Compound	Symmetry	System	Method	Result
Al1 Cd1 F5	#71	-	GGA-PBEsol	median energy of the optical transitions 14.31 eV
Al2 S1 Se1 Te1	#1	P1 chemical order, 52% hetero-pairs	HSE	median energy of the optical transitions 6.373 eV
lithium barium orthosilicate (Li2BaSiO4)	#121	-	r²SCAN	median energy of the optical transitions 11.55 eV
Cs6BiSbSe6	R3m	on the lattice of Cs6BiSbTe6	GGA-PBEsol	median energy of the optical transitions 4.860 eV
In4S2Se3Te	Pm	at 3 GPa	r2SCAN+D3(BJ)	median energy of the optical transitions 4.378 eV
normal spinel magnesium aluminate	-	+0.75% [111] uniaxial strain	r2SCAN-L	median energy of the optical transitions 13.23 eV
HfTiFe3As2	R3m	-	revTPSS	median energy of the optical transitions 2.387 eV
Bi1 K1 O6 Sn2	#146	-	HSE06+BSE	median energy of the optical transitions 6.712 eV
Ag1 In2 Na1 Te4	#121	-	r²SCAN	median energy of the optical transitions 4.086 eV
AgAuS	Ima2	-	TPSS	median energy of the optical transitions 3.574 eV
cinnabar CdTe	P3121	-	WC	median energy of the optical transitions 3.176 eV
Ag1 Ca2 Cu1 F2 S2	#115	-	GGA-PBEsol	median energy of the optical transitions 5.419 eV
chalcopyrite magnesium silicon arsenide	-	biaxial ε_∥ = -1.5%, (100) plane	SCAN	median energy of the optical transitions 4.575 eV; energy relative to the unstrained cell 3.433 meV/atom; mean in-plane stress, positive in tension -1.567 GPa
Be1 S3 Te1 Zn3	#44	Cm chemical order, 42% hetero-pairs	mBEEF	median energy of the optical transitions 6.456 eV
mercury telluride (HgTe)	#154	-	GGA-PBEsol	median energy of the optical transitions 2.194 eV
Br5 Cl1 Rb2 Zr1	#107	-	GGA-PBEsol	median energy of the optical transitions 7.282 eV